Calculated properties

At the rev-vdW-DF2 level, a (110)-oriented TiNb2CN2 surface (I4/mmm) (4.3 Å film) (remark: doubtful) shows a density of states within about 0.2 eV of the Fermi level of 0.537 states/eV per atom.

According to MS1, a (11-20)-oriented LaPdAuIn surface (R3m) (9.4 Å film) has a work function of 3.66 eV.

At the r²SCAN-L level, HfNb2MoC4 (C2/m) (remark: doubtful: it includes the strain energy of another functional's geometry) shows a formation energy of -0.60 eV/atom.

According to HSE06, the point defect Se_{Br} in KSrBr3 (R-3) (16.7% Se) has a lattice constant a of 7.941 Å, a lattice constant c of 22.18 Å, a mean distance from the doped site to its 4 nearest neighbours of 3.268 Å and a change in volume per atom of 1.290 %.

According to PET-OMat-S (machine-learned potential), a (100)-oriented YMn2Si2 surface (I4/mmm) (3.8 Å film) has a surface energy of 1.89 J/m2.

According to HSE06, the point defect Ni_{Pb} in scrutinyite (PbO2) (1 in 8) (remark: doubtful: it includes the strain energy of another functional's geometry) has a substitution energy of 1.84 eV.

According to r2SCAN, the neutral point defect V_{B} in Ca3Ir2B (C2/c) (24-atom cell, from the pure elements) has a formation energy of 1.56 eV.

According to LDA, NiPtCu6 (P4/mmm) (remark: doubtful: it includes the strain energy of another functional's geometry) has an energy of mixing from PtCu3 and NiCu3 in the Pm-3m structure of 12.12 meV/atom.